When InGaAsSb (Pmm2) (+1.5% biaxial strain in the (001) plane) is calculated with LAK, the volume is 30.9 Å³/atom.
When Br3Cl3Cs2Sn2 (P-4m2) ([100] axis strained uniaxially by +2.4%) is calculated with MACE-MPA-0+D3(BJ) (machine-learned potential), the volume is 37.3 Å³/atom.
When Fe5Sc (P6/mmm) is calculated with MACE-MPA-0 (machine-learned potential) (remark: without LO-TO splitting), the highest zone-center phonon frequency is 264 cm-1.
We ran PBE on Fe2RbSe3 (Cmcm) (using the CsFe2Se3 cell parameters) and found that its spin polarisation near the Fermi level is 28.60 % and its largest spin moment on one atom is 2.622 μB.